Computed values

beta-K2SO4-type barium orthosilicate, face: (1 0 0) by DFT-r2SCAN => average surface energy γ_avg of the Wulff particle 0.79 J m-2, surface area fraction of the dominant form on the equilibrium crystal shape 24 %, flatness of the crystal's equilibrium form 1.16, elongation ratio of the Wulff shape 1.024, sphericity of the equilibrium crystal shape 0.94, E_f of a 5 nm nanoparticle -3.163 eV/atom
Co7Mn in #229 by DFT-r2SCAN => average surface energy γ_avg of the Wulff particle 2.513 J m-2, flatness of the crystal's equilibrium form 1, elongation ratio of the Wulff shape 1, sphericity of the equilibrium crystal shape 0.97, E_f of a 5 nm nanoparticle 0.151 eV/atom
Au2Ba3 in #148 by DFT-PBEsol => average surface energy γ_avg of the Wulff particle 0.436 J m-2, surface area fraction of the dominant form on the equilibrium crystal shape 37 %, flatness of the crystal's equilibrium form 1, elongation ratio of the Wulff shape 1.09, sphericity of the equilibrium crystal shape 0.95, E_f of a 5 nm nanoparticle -0.455 eV/atom
CuCd2InSe4 in I-42m by r2SCAN+rVV10 => average surface energy γ_avg of the Wulff particle 0.53 J m-2, surface area fraction of the dominant form on the equilibrium crystal shape 52 %, flatness of the crystal's equilibrium form 1, elongation ratio of the Wulff shape 1.07, sphericity of the equilibrium crystal shape 0.93, E_f of a 5 nm nanoparticle -0.511 eV/atom
PbAl2Ge2O8 in P21/c by r2SCAN+rVV10 => average surface energy γ_avg of the Wulff particle 1.14 J m-2, surface area fraction of the dominant form on the equilibrium crystal shape 21 %, flatness of the crystal's equilibrium form 1.23, elongation ratio of the Wulff shape 1, sphericity of the equilibrium crystal shape 0.918, E_f of a 5 nm nanoparticle -2.215 eV/atom
Ni4P3Sr in #123 by DFT-r2SCAN => average surface energy γ_avg of the Wulff particle 0.94 J m-2, flatness of the crystal's equilibrium form 1.44, elongation ratio of the Wulff shape 1, sphericity of the equilibrium crystal shape 0.90, E_f of a 5 nm nanoparticle -0.617 eV/atom
SSb4Y5 in #12 by DFT-r2SCAN => average surface energy γ_avg of the Wulff particle 0.562 J m-2, flatness of the crystal's equilibrium form 1, elongation ratio of the Wulff shape 1.05, sphericity of the equilibrium crystal shape 0.81, E_f of a 5 nm nanoparticle -1.403 eV/atom
AsCuO4 in #15 by DFT-PBEsol (remark: with most of the surface rearranged) => average surface energy γ_avg of the Wulff particle 0.436 J m-2, surface area fraction of the dominant form on the equilibrium crystal shape 62 %, flatness of the crystal's equilibrium form 1.02, elongation ratio of the Wulff shape 1.37, sphericity of the equilibrium crystal shape 0.84, E_f of a 5 nm nanoparticle -0.831 eV/atom
LaZn3In in I4mm by r2SCAN+rVV10 => average surface energy γ_avg of the Wulff particle 1.202 J m-2, surface area fraction of the dominant form on the equilibrium crystal shape 41 %, flatness of the crystal's equilibrium form 1.06, elongation ratio of the Wulff shape 1, sphericity of the equilibrium crystal shape 0.95, E_f of a 5 nm nanoparticle -0.222 eV/atom
Ag2Sr in #74 by r2SCAN+rVV10 => average surface energy γ_avg of the Wulff particle 0.816 J m-2, surface area fraction of the dominant form on the equilibrium crystal shape 41 %, flatness of the crystal's equilibrium form 1.15, elongation ratio of the Wulff shape 1.05, sphericity of the equilibrium crystal shape 0.94, E_f of a 5 nm nanoparticle -0.101 eV/atom
zirconium monoboride in #62 by DFT-r2SCAN => average surface energy γ_avg of the Wulff particle 2.37 J m-2, surface area fraction of the dominant form on the equilibrium crystal shape 20 %, flatness of the crystal's equilibrium form 1.061, elongation ratio of the Wulff shape 1.07, sphericity of the equilibrium crystal shape 0.95, E_f of a 5 nm nanoparticle -0.484 eV/atom
CaFe4KP4 in #123 by DFT-PBEsol => average surface energy γ_avg of the Wulff particle 0.934 J m-2, surface area fraction of the dominant form on the equilibrium crystal shape 60 %, flatness of the crystal's equilibrium form 3.76, elongation ratio of the Wulff shape 1, sphericity of the equilibrium crystal shape 0.71, E_f of a 5 nm nanoparticle -0.615 eV/atom
AlRuSc in #63 by DFT-r2SCAN => average surface energy γ_avg of the Wulff particle 1.83 J m-2, surface area fraction of the dominant form on the equilibrium crystal shape 19 %, flatness of the crystal's equilibrium form 1.037, elongation ratio of the Wulff shape 1.08, sphericity of the equilibrium crystal shape 0.97, E_f of a 5 nm nanoparticle -0.409 eV/atom
Bi3LaSe6 in #11 by r2SCAN+rVV10 (remark: with most of the surface rearranged) => average surface energy γ_avg of the Wulff particle 0.41 J m-2, surface area fraction of the dominant form on the equilibrium crystal shape 32 %, flatness of the crystal's equilibrium form 1.09, elongation ratio of the Wulff shape 1.5, sphericity of the equilibrium crystal shape 0.877, E_f of a 5 nm nanoparticle -0.791 eV/atom
Fe2Ni3 in I4/mmm by DFT-r2SCAN => average surface energy γ_avg of the Wulff particle 2.433 J m-2, surface area fraction of the dominant form on the equilibrium crystal shape 42 %, flatness of the crystal's equilibrium form 1.03, elongation ratio of the Wulff shape 1, sphericity of the equilibrium crystal shape 0.96, E_f of a 5 nm nanoparticle 0.126 eV/atom
O6SnTi2 in #136 by DFT-r2SCAN => average surface energy γ_avg of the Wulff particle 0.942 J m-2, surface area fraction of the dominant form on the equilibrium crystal shape 66 %, flatness of the crystal's equilibrium form 1, elongation ratio of the Wulff shape 1.75, sphericity of the equilibrium crystal shape 0.85, E_f of a 5 nm nanoparticle -2.721 eV/atom